Computed values

At the r2SCAN ΔSCF on r2SCAN+rVV10 geometries level, a Zn atom (bonded to 3 Co of the surface) of the adsorbed product of the step ZnEt* → Zn* + Et* (earlier: ZnEt2 dissociates at its bond to Et) on bare Co(0001) (coverage 1.19 per nm²) (remark: not checked against measurements; the product may have lower forms) shows a core-level Zn 2p3/2 binding-energy shift (relative to Zn bonded to 2 C in gaseous ZnEt2, after adding the adsorbate-free surface's work function) of -2.11 eV, an initial-state part of the Zn 2p3/2 shift (relative to Zn bonded to 2 C in gaseous ZnEt2, after adding the adsorbate-free surface's work function) of 1.05 eV and a final-state (screening) part of the Zn 2p3/2 shift (relative to Zn bonded to 2 C in gaseous ZnEt2, after adding the adsorbate-free surface's work function) of -3.16 eV.